{"compound": "a-SiO2 (4.1 OH/nm²)", "system": "surface Si atom (bonded to 3 O, and to F of the adsorbate; 3.6 Å below the adsorbate-free surface's top heavy atom) beside reacted WF6 (split into F5W (on O) and F (on Si)), areal coverage of 0.69 per square nanometer", "method": "r2SCAN+rVV10", "remark": "one small patch, and a learned potential made the glass; the surface is metastable, as it has a lower form; other products may be lower", "shortest bond length Si-O [Å]": 1.60, "longest bond length Si-O [Å]": 1.61, "bond length Si-F (to the adsorbate) [Å]": 1.59}